{"formula": "a-Al2O3 with an OH site density of 7.2 sites/nm²", "case": "reaction O-H* + MoF6 → O-MoF5* + HF at a full inhibitor layer of butylphosphonic acid (bound by BuPO3H2 + OH* → PC4H10O3* + H2O; 5.4 per nm²), less one molecule per cell,, supercell area of 1.11 nm²", "xc": "rev-vdW-DF2//r2SCAN+rVV10", "remark": "not checked against measurements; one patch of a glass that a learned potential made; the reference layer relaxed to a lower form; the slab has a lower form", "TS energy on the inhibited surface relative to that on the uninhibited surface, each at its best site [eV]": 0.91}